Simulation summary

Crystal; Space group; System; Theory; Remark; Result
amorphous InGaZnO₄ (a-InGaZnO₄); -; "O atom (bonded to 1 In, 1 Ga and 2 Zn; 3.80 Å from the defect) at interstitial H (charge -1; as a hydroxyl; nearest metals Ga at 2.3 Å, Ga at 2.4 Å, Zn at 2.4 Å, In at 2.6 Å and Zn at 2.7 Å)"; r2SCAN meta-GGA; "not checked against measurements; a learned potential made the glass; it may ionize in a larger cell; metals trap two of the electrons, and in HSE06 such forms are almost never as stable as charge +1; includes a lasting rearrangement of the glass; without the cell's charged background, about 0.2 eV higher per unit of positive charge; with the core hole its sign may differ"; "initial-state oxygen 1s core-electron binding energy minus its mean value in the film without defects -0.28 eV; ΔEB(O 1s, initial state) with respect to the same site in the defect-free cell -0.22 eV"
fluorinated (111) surface of cubic bixbyite In₂O₃, 3.4 F atoms/nm²; -; ligand transfer F* + SiHCl(CH3)2 → Cl* + SiHF(CH3)2, which hands Cl to a top In atom (originally bonded to 3 O and 3 F), 1.78 nm² cell; transition-state theory on RPBE//r2SCAN+rVV10; r2SCAN+rVV10 missed its lab check on barriers; "log10 of the rate per empty site in s⁻¹ for gas-phase reactant at 1 Torr crossing the barrier at 150 °C -17.2; log10 of the rate per empty site in s⁻¹ for gas-phase reactant at 1 Torr crossing the barrier at 250 °C -13.8; log10 of the rate per empty site in s⁻¹ for gas-phase reactant at 1 Torr crossing the barrier at 350 °C -11.4"
Hf₀.₅Zr₀.₅O₂:Sm (Pca2₁, 6.25% cation-site substitution, 1.56% of O sites vacant for charge balance); -; stress-free, one quasi-random Hf15Zr15Sm2O63 cell, lowest unconstrained path found for polarization reversal in 32 formula units; DFT-LDA; not checked against measurements; polarisation switching barrier 35.4 meV per formula unit
Ca and Ta co-doped wurtzite GaN (33.3% and 16.7% of cation sites, respectively); -; stress-free, one quasi-random Ga24Ca16Ta8N48 cell, single domain; DFT (PBEsol); "the same calculation in r2SCAN+rVV10 missed its lab check; functionals disagree widely"; effective d33,f of a film clamped by its substrate, along c 12.26 pm/V
amorphous indium gallium oxide with an atomic In:Ga ratio of 1:5; -; Ga atom (bonded to 6 O at 1.88 to 2.07 Å), defect-free, quenched sample 1; r2SCAN with semicore states; "such values missed their lab check; a learned potential made the glass"; NQCC C_Q for Ga-71 -10.4 MHz
RhCl(CO)₂(a) + SiCl₃(a) → Rh(CO)₂(a) + SiCl₄(a) step at the silicon-terminated (011) plane of the MnP-type phase of RhSi (indexed with b < a < c); -; -; RPBE//rev-vdW-DF2; "the path may rise further; only an estimate, as no saddle converged"; activation energy relative to the separately adsorbed reactants 0.34 eV
a-SiO₂ with OH coverage of 4.1 nm⁻²; -; "surface O atom (bonded to Si, and to Al of the adsorbate; 0.6 Å below the adsorbate-free surface's top heavy atom; one of 2 alike) beside the adsorbed product of the step O-H* + O-AlMeCl* → (O)2AlCl* + CH4 (earlier: AlMe2Cl monomer binds at O-H and loses Me as CH4), coverage 0.69 per nm²"; r2SCAN+rVV10; "one small patch, and a learned potential made the glass; the surface is metastable, as it has a lower form; the product may have lower forms"; "d(O–Si) 1.61 Å; d(O–Al_ads) 1.73 Å"
ZrAl; Cmcm, orthorhombic; hop of a host Al atom into an adjacent Al vacancy, 3.37 Å jump with fractional vector 1, 0, 0; RPBE + a wind-force scattering model; "the same calculation in r2SCAN missed its lab check; not relaxed in its magnetic state; the calculated sign isn't robust; its sign is often wrong in transition metals"; wind effective valence times resistivity, K, with the current parallel to the atomic jump (negative sign for a wind force along the electron flow) 57 μΩ cm
gaseous NbFCl3⁺; -; singlet, cation of: trichlorofluoroniobium; ωB97X-D3(BJ); -; "E_ZPE 0.191 eV; lowest harmonic vibrational frequency 130 1/cm; highest ν_harm 799 1/cm"
bare RuAl(110); -; "surface Ru atom (bonded to 6 Al and 4 Ru, and to O of the adsorbate; level with the adsorbate-free surface's top heavy atom) beside intact adsorbed CF3COOH, coverage 1.00 per nm²"; PBEsol ΔSCF on r2SCAN+rVV10 geometries; "its lab check passed, but had no case like this; its calibration, in a metal, may not carry over"; BE(Ru 3d5/2) relative to the Fermi edge with single-line experimental calibration 278.68 eV
gaseous Ti(NEt2)4; -; -; PBE0-D3(BJ); -; "electric dipole moment 0.37 D; energy of the highest occupied molecular orbital -5.61 eV; calculated frontier orbital energy gap 5.08 eV; E_ZPE 1457.2 kJ/mol; standard entropy S° at 298 K 799 J/(mol K); harmonic IR peak position of the most intense band 3122 1/cm"
α-gallium(III) oxide; -; Mg atom occupying a Ga lattice site, charge -1, no free-carrier scattering, 1e20 defects/cm³, averaged over directions; HSE06 (partly with r2SCAN force constants) + T-matrix and Boltzmann transport; "the same calculation in r2SCAN missed its lab check on dopants that give free carriers; the defect's scattering is probably a little low"; "lattice contribution to thermal conductivity at 300 K including boundary scattering with Lb = 20 nm 5.49 W/m·K; lattice contribution to thermal conductivity at 300 K including boundary scattering with Lb = 100 nm 8.35 W/m·K; lattice contribution to thermal conductivity at 300 K including boundary scattering with Lb = 1000 nm 12.1 W/m·K"
Si-terminated IrSi(011) bearing a CH₃O adlayer (axes b < a < c); -; 1.57 nm² cell; RPBE//rev-vdW-DF2; "not checked against measurements; the surface itself rearranges; at best metastable in rev-vdW-DF2; may be far too high, as forms that rebuild the surface were set aside"; mean formation energy per adsorbate at 10.8 per nm², referenced to CH₄(g), H₂O(g) and H₂(g) 1.61 eV
CsCl-type YAg; -; r2SCAN structure; r2SCAN + Boltzmann transport with a constant mean free path; this method missed its lab check; "apparent carrier density 1/(e·abs(⟨RH⟩)) at 295 K 5.39 ×10²² cm⁻³; Hall mobility per nm of mean free path at 295 K 0.925 cm²/(V s)"
gas-phase dissociative electron attachment e⁻ + SbMe2(iPr) → SbMe(iPr)⁻ + CH3; -; -; CCSD(T)//ωB97X-D3(BJ); not checked against measurements; thermodynamic threshold energy at 0 K 1.50 eV
argon–lead neutral-atom pair in isolation; -; lowest electronic state found, the interaction energy over the bare nuclei's repulsion; scalar-relativistic r2SCAN; "not checked against measurements; lacks spin-orbit coupling, which matters here"; "Coulomb screening factor for atoms 2.8 Å apart 7.94e-06; Coulomb screening factor for atoms 3 Å apart -4.97e-06"